Simulation summary

* tellurium disulfide in #19: HSE06+D3(BJ) energy of formation 0.10 eV/atom
* Sc₄O in #64: r²SCAN+rVV10 (remark: doubtful: it includes the strain energy of another functional's geometry) energy of formation -1.29 eV/atom
* PbSnSeTe in P3m1: N12 (remark: doubtful: it includes the strain energy of another functional's geometry) energy of formation -0.22 eV/atom
* CrFe₂AuN in #123: mBEEF (remark: doubtful) energy of formation -0.14 eV/atom